DFT results

Crystal  Symmetry  Functional  Remark  Bulk modulus B [GPa]
monoclinic CsH3Cd2S2O10  C2/m, No. 12  SevenNet-0 (machine-learned potential)  doubtful: it relaxed to a cell whose proportions differ from the given one's by over 8%  16